First-principles data

formula & space group & functional & remark & formation energy referenced to the I4/mcm phases of SrZrO₃ and CaZrO₃ [meV per atom] \\
\hline
tetragonal ordered Sr₀.₇₅Ca₀.₂₅ZrO₃ & P4̄2m, #111 & MACE-MPA-0+D3(BJ) (machine-learned potential) & doubtful: the cell and its end members may not have kept one structure & 1.740 \\